| Formula | Symmetry | Method | Electronic density of states near the Fermi level (within about 0.4 eV) [states/eV per atom] | Shear modulus (VRH average) [GPa] | Modulus of elasticity (Hill average) [GPa] | Maximum zone-centre vibrational frequency of the computational cell [1/cm] | Poisson's ratio (Voigt–Reuss–Hill average) | Longitudinal sound velocity v_l (polycrystalline) [km/s] |
|---|---|---|---|---|---|---|---|---|
| cubic Mg4AgPd3Sb4 | P-43m | PBEsol | 0.364 | 31.61 | 84.15 | 228.2 | 0.331 | 4.332 |